Calculated properties

Within PBEsol+DMFT at 600 K, MnCl₂ (Pnnm) (double counting: following, kelvin: 600) is found to have a magnetic-ion contribution to the states at the poorer edge of the DMFT gap (0 if there is no gap or a wide band sets it) of 0.0 %.
Li3InCl6 (C2) was studied in DFT-r2SCAN, where its calculated minimum direct energy gap equals 4.17 eV.
Within DFT-PBE, MnFe2As3 (P63/mcm) is found to have a max. atomic moment of 2.43 μ_B, a magnetisation μ0M of 0.00 T, a magnitude of the spin polarization at the Fermi level of 0.0 % and a lowest energy among non-FM spin configurations, referenced to FM of -3 meV per magnetic atom.
CuInGaO₄ (P2/m) was studied in DFT-r2SCAN, where its max. atomic moment equals 0.67 μ_B, its magnetisation μ0M equals 0.00 T and its lowest energy among non-FM spin configurations, referenced to FM equals -5 meV per magnetic atom.
Within DFT-r2SCAN, LaHgGa (P6₃mc) is found to have a crystal density of 8.97 g/cm³, an E_compound − E_competing phases of 14 meV atom⁻¹, a cohesive energy (E_coh) of 3.10 eV atom⁻¹ and a DOS at EF of 0.07 per eV per atom.
ZrAl3-type Pd₃Tl was studied in DFT-r2SCAN, where its ΔEf equals -0.2 eV atom⁻¹.
LuTaO₄ (I4₁/amd) was studied in DFT-r2SCAN, where its crystal density equals 8.26 g/cm³, its E_compound − E_competing phases equals 156 meV atom⁻¹ and its cohesive energy (E_coh) equals 7.31 eV atom⁻¹. Measurements on LuTaO4 (phase not stated) find a density of 9.75 g/cm³.
Within a fit to the RPA's screening (on r2SCAN's bands), NaCdCl3 (R-3) is found to have a screening wave vector of 1.27 Å⁻¹.